According to DFT-r2SCAN, a Ga atom (bonded to 5 O; 2.43 Å from the defect) at interstitial H (charge +1; as a hydroxyl; nearest metals Ga at 2.4 Å, Ga at 2.4 Å, Ga at 2.4 Å, Ga at 2.5 Å and Ga at 2.9 Å) in non-crystalline Ga-Zn oxide of metal composition Ga:Zn = 5:1 (remark: such values missed their lab check; a learned potential made the glass) has a C_Q(⁷¹Ga) of 16.8 MHz and an asymmetry ηQ of the quadrupole coupling tensor of 0.70.

According to HSE06 on r2SCAN geometries, a Ga atom (bonded to 4 O; 2.45 Å from the defect) at an O vacancy (charge +2; the missing O was bonded to 2 Ga and 2 Zn; nearest metals Ga at 2.2 Å, Zn at 2.4 Å, Ga at 2.4 Å, Zn at 2.7 Å and Zn at 2.8 Å) in amorphous Ga-Zn oxide (Ga:Zn = 2:1) (remark: such values missed their lab check; a learned potential made the glass; the sign means little, as η is near 1) has a C_Q(⁷¹Ga) of -37.4 MHz.